Simulation summary

When cubic ZnPdPtZr (F-43m, cubic) is calculated with rSCAN, the density of electronic states g(E) within roughly 0.2 eV on either side of the Fermi level is 0.560 states/eV per atom and the Fermi velocity averaged over the Fermi surface is 5.355 10⁵ m/s.
We ran DFT-r2SCAN on BaCuSnGe2 (I4mm) and found that its density of electronic states g(E) within roughly 0.2 eV on either side of the Fermi level is 0.257 states/eV per atom, its intraband plasma frequency ω_p (isotropic average) is 5.192 eV, its free-carrier plasma energy in the ab plane is 6.114 eV, its ħω_p,c is 2.471 eV, its orientationally averaged ρλ figure of merit is 18.15 10⁻¹⁶ Ω m² and its basal-plane resistivity scaling figure of merit (ρ_0λ) is 13.33 10⁻¹⁶ Ω m².
We ran BEEF-vdW on orthorhombic Pt3Ru5 (Amm2, orthorhombic) and found that its density of electronic states g(E) within roughly 0.2 eV on either side of the Fermi level is 1.426 states/eV per atom.
We ran DFT-r2SCAN on tetragonal La2C (P4/mmm, tetragonal) and found that its density of electronic states g(E) within roughly 0.2 eV on either side of the Fermi level is 0.720 states/eV per atom, its Fermi velocity averaged over the Fermi surface is 3.617 10⁵ m/s, its intraband plasma frequency ω_p (isotropic average) is 3.262 eV, its free-carrier plasma energy in the ab plane is 3.151 eV, its ħω_p,c is 3.474 eV and its orientationally averaged ρλ figure of merit is 18.32 10⁻¹⁶ Ω m².
When cubic PdMn3 (Pm-3m, cubic) is calculated with DFT-HSE06, the density of electronic states g(E) within roughly 0.2 eV on either side of the Fermi level is 0.269 states/eV per atom, the spin polarisation of the electronic states near the Fermi level is -28.58 % and the largest on-site spin moment is 3.833 μ_B.
When cubic ZnLu (Pm-3m, cubic) (with the lattice vectors of ScZn) is calculated with DFT-PBEsol, the density of electronic states g(E) within roughly 0.2 eV on either side of the Fermi level is 0.934 states/eV per atom, the Fermi velocity averaged over the Fermi surface is 3.412 10⁵ m/s, the G_Hill is 49.62 GPa, the polycrystalline Young's modulus (Hill) is 130.4 GPa, the second-order elastic constant C11 is 150.3 GPa and the second-order elastic constant C12 is 99.89 GPa.
When tetragonal Au4ScZr3 (I4mm, tetragonal) is calculated with r2SCAN+SOC, the density of electronic states g(E) within roughly 0.2 eV on either side of the Fermi level is 0.594 states/eV per atom.
When tetragonal AlNi2Mg (P4/mmm, tetragonal) (+2.25% strain along the [110] axis, no transverse cell relaxation) is calculated with mBEEF, the density of electronic states g(E) within roughly 0.2 eV on either side of the Fermi level is 0.530 states/eV per atom, the Fermi velocity averaged over the Fermi surface is 5.027 10⁵ m/s, the E(ε) − E(0) is 5.132 meV atom⁻¹ and the stress along the uniaxial loading direction (positive for tension) is 5.443 GPa.
We ran AM05 on trigonal Cu2ZnBaP2 (P-3m1, trigonal) and found that its density of electronic states g(E) within roughly 0.2 eV on either side of the Fermi level is 0.120 states/eV per atom.
We ran DFT-HSE06 on GaWCN (P3m1) (on the lattice of AlWCN) and found that its density of electronic states g(E) within roughly 0.2 eV on either side of the Fermi level is 0.189 states/eV per atom and its Fermi velocity averaged over the Fermi surface is 5.749 10⁵ m/s.
When orthorhombic IrTa (Pnma, orthorhombic) is calculated with LDA (VWN), the density of electronic states g(E) within roughly 0.2 eV on either side of the Fermi level is 0.482 states/eV per atom.
We ran DFT-PBEsol on tetragonal Cu3Al (P4/mmm, tetragonal) and found that its density of electronic states g(E) within roughly 0.2 eV on either side of the Fermi level is 0.303 states/eV per atom, its Fermi velocity averaged over the Fermi surface is 9.982 10⁵ m/s, its intraband plasma frequency ω_p (isotropic average) is 8.778 eV, its free-carrier plasma energy in the ab plane is 8.818 eV, its ħω_p,c is 8.698 eV and its orientationally averaged ρλ figure of merit is 7.084 10⁻¹⁶ Ω m².
When cubic InZn2Sr (F-43m, cubic) is calculated with rSCAN, the density of electronic states g(E) within roughly 0.2 eV on either side of the Fermi level is 0.335 states/eV per atom.
When tetragonal dinickel boride (I4/mcm, tetragonal) (-2% biaxial strain parallel to (001)) is calculated with DFT-PBEsol, the density of electronic states g(E) within roughly 0.2 eV on either side of the Fermi level is 0.555 states/eV per atom, the E(ε) − E(0) is 11.08 meV atom⁻¹ and the mean biaxial stress (tension positive) is -10.88 GPa.
We ran rVV10 on trigonal MoVSSe3 (P3m1, trigonal) (with the lattice vectors of NbMoSSe3) and found that its density of electronic states g(E) within roughly 0.2 eV on either side of the Fermi level is 0.197 states/eV per atom, its spin polarisation of the electronic states near the Fermi level is -69.38 % and its largest on-site spin moment is 0.956 μ_B.
We ran HSE12s+SOC on Ni2ScGe2 (I4/mmm) and found that its density of electronic states g(E) within roughly 0.2 eV on either side of the Fermi level is 0.417 states/eV per atom.
When monoclinic InAuTe4 (C2/m, monoclinic) (-1.5% biaxial strain parallel to (001)) is calculated with v2-sregTM, the density of electronic states g(E) within roughly 0.2 eV on either side of the Fermi level is 0.473 states/eV per atom.
When rhombohedral GaSbAs2 (R-3m, rhombohedral) (with the lattice vectors of GaAlAs2) is calculated with DFT-HSE06, the density of electronic states g(E) within roughly 0.2 eV on either side of the Fermi level is 0.280 states/eV per atom and the Fermi velocity averaged over the Fermi surface is 13.76 10⁵ m/s.
We ran DFT-r2SCAN on orthorhombic ZrBaTe3 (Cmmm, orthorhombic) and found that its density of electronic states g(E) within roughly 0.2 eV on either side of the Fermi level is 0.064 states/eV per atom.
We ran HSEsol on hexagonal ZnTa4GeC2 (P-6m2, hexagonal) and found that its density of electronic states g(E) within roughly 0.2 eV on either side of the Fermi level is 0.326 states/eV per atom.
We ran DFT-r2SCAN on tetragonal AgZrTi (I4mm, tetragonal) and found that its density of electronic states g(E) within roughly 0.2 eV on either side of the Fermi level is 0.607 states/eV per atom, its Fermi velocity averaged over the Fermi surface is 3.524 10⁵ m/s, its intraband plasma frequency ω_p (isotropic average) is 3.540 eV, its free-carrier plasma energy in the ab plane is 3.381 eV, its ħω_p,c is 3.838 eV and its orientationally averaged ρλ figure of merit is 18.16 10⁻¹⁶ Ω m².
We ran DFT-HSE06 on cubic MgBa3O (Pm-3m, cubic) (-1% biaxial strain parallel to (001)) and found that its density of electronic states g(E) within roughly 0.2 eV on either side of the Fermi level is 0.762 states/eV per atom, its E(ε) − E(0) is 0.307 meV atom⁻¹ and its mean biaxial stress (tension positive) is -0.119 GPa.
We ran DFT-PBEsol on orthorhombic RhAgW2 (Pmm2, orthorhombic) (with the lattice vectors of W2IrRh) and found that its density of electronic states g(E) within roughly 0.2 eV on either side of the Fermi level is 0.653 states/eV per atom, its Fermi velocity averaged over the Fermi surface is 4.065 10⁵ m/s, its intraband plasma frequency ω_p (isotropic average) is 4.928 eV and its orientationally averaged ρλ figure of merit is 9.800 10⁻¹⁶ Ω m².
We ran rMGGAC on tetragonal NiZrHf2 (P4/mmm, tetragonal) (remark: doubtful: the run may have ended in a false, metastable or unconverged electronic or spin state) and found that its density of electronic states g(E) within roughly 0.2 eV on either side of the Fermi level is 0.972 states/eV per atom and its Fermi velocity averaged over the Fermi surface is 3.053 10⁵ m/s.
We ran BEEF-vdW on orthorhombic InLa2Si (Amm2, orthorhombic) and found that its density of electronic states g(E) within roughly 0.2 eV on either side of the Fermi level is 1.048 states/eV per atom and its Fermi velocity averaged over the Fermi surface is 2.137 10⁵ m/s.
When tetragonal AuRu2Y3 (P4/mmm, tetragonal) (+3% uniaxial strain parallel to [100]) is calculated with DFT-PBEsol, the density of electronic states g(E) within roughly 0.2 eV on either side of the Fermi level is 0.553 states/eV per atom and the stress along the uniaxial loading direction (positive for tension) is 3.414 GPa.
When trigonal Al2GaN2P (P3m1, trigonal) is calculated with SCAN, the density of electronic states g(E) within roughly 0.2 eV on either side of the Fermi level is 0.060 states/eV per atom.
When orthorhombic SnAgSr (Imm2, orthorhombic) is calculated with LDA (VWN), the density of electronic states g(E) within roughly 0.2 eV on either side of the Fermi level is 0.392 states/eV per atom.
We ran DFT-PBEsol on orthorhombic Sc4As3S (Cmmm, orthorhombic) ((001) plane strained biaxially by +2%, remaining dimensions unchanged) and found that its density of electronic states g(E) within roughly 0.2 eV on either side of the Fermi level is 0.245 states/eV per atom, its E(ε) − E(0) is 10.55 meV atom⁻¹ and its mean biaxial stress (tension positive) is 4.206 GPa.
When trigonal GaPd3Mg2 (P-3m1, trigonal) (with the lattice vectors of Mg2Pd3Sn) is calculated with LDA (VWN), the density of electronic states g(E) within roughly 0.2 eV on either side of the Fermi level is 0.418 states/eV per atom.
We ran DFT (LDA) on Nb3Au (Pm-3n) and found that its density of electronic states g(E) within roughly 0.2 eV on either side of the Fermi level is 1.481 states/eV per atom.
When cubic Cu5Ca (F-43m, cubic) is calculated with DFT-PBEsol, the density of electronic states g(E) within roughly 0.2 eV on either side of the Fermi level is 0.518 states/eV per atom and the intraband plasma frequency ω_p (isotropic average) is 4.855 eV.